When interstitial H (charge 0; as H on metal; nearest metals Zn at 1.8 Å, Zn at 1.9 Å, Zn at 2.2 Å, Zn at 2.6 Å and Zn at 2.8 Å) in amorphous Ga-Zn mixed oxide with a molar Ga-to-Zn ratio of 1:1 is calculated with HSE06 hybrid DFT (remark: not checked against measurements; a learned potential made the glass; the structure isn't a minimum in HSE06), the formation energy of this charge state above the mean of its two neighbours, positive if never stable, hydride only at -1 is 2.27 eV.
When an O vacancy with one H 2.3 Å away (charge 0; as H on metal; the missing O was bonded to 2 In and 1 Ga; the metals nearest to the vacant site are Ga at 1.6 Å, In at 1.9 Å, In at 3.3 Å, In at 3.4 Å and Ga at 3.6 Å) in amorphous In-Ga-Zn-O (In:Ga:Zn = 2:3:1) is calculated with HSE06 hybrid DFT (remark: not checked against measurements; a learned potential made the glass), the energy above the average of the two neighbouring charge states (positive values indicate a form that is never stable) is 1.17 eV.
We ran HSE06 hybrid DFT on an O vacancy holding one H (charge 0; as H on metal; the missing O was bonded to 3 In and 1 Zn; nearest metals In at 1.9 Å, In at 2.4 Å, Zn at 2.5 Å, In at 2.6 Å and Zn at 3.6 Å) in amorphous In-Ga-Zn-O (In:Ga:Zn = 4:2:3) (remark: not checked against measurements; a learned potential made the glass; it may ionize in a larger cell) and found that its energy above the average of the two neighbouring charge states (positive values indicate a form that is never stable) is 1.14 eV.
When interstitial H (charge 0; as H on metal; nearest metals Zn at 1.7 Å, In at 2.2 Å, Zn at 2.3 Å, Zn at 2.7 Å and In at 3.2 Å) in amorphous In-Zn oxide (In:Zn = 1:2) is calculated with HSE06 hybrid DFT (remark: not checked against measurements; a learned potential made the glass; the structure isn't a minimum in HSE06), the formation energy of this charge state above the mean of its two neighbours, positive if never stable, hydride only at -1 is 2.47 eV.
We ran HSE06 hybrid DFT on interstitial H (charge 0; as H on metal; nearest metals Zn at 1.7 Å, In at 2.0 Å, Zn at 3.1 Å, In at 3.2 Å and Ga at 3.3 Å) in amorphous In-Ga-Zn-O (In:Ga:Zn = 2:1:2) (remark: not checked against measurements; a learned potential made the glass; the structure isn't a minimum in HSE06) and found that its formation energy of this charge state above the mean of its two neighbours, positive if never stable, hydride only at -1 is 2.22 eV.